First-principles data

HSE06 ΔSCF on r²SCAN+rVV10 geometries gives a surface Al atom (bonded to 5 O; 1.4 Å below the adsorbate-free surface's top heavy atom) beside the adsorbed product of the step O-H* + MoF6 → O-MoF5* + HF on hydroxylated α-Al2O3(0001), with 15.3 bridging OH per nm² (coverage 0.73 per nm²) (remark: its lab check passed, but had no case like this; its calibration, in a metal, may not carry over; the product may have lower forms) a core-level Al 2p3/2 binding energy (from the vacuum level of the adsorbate-free surface, calibrated to one measured line) of 78.03 eV.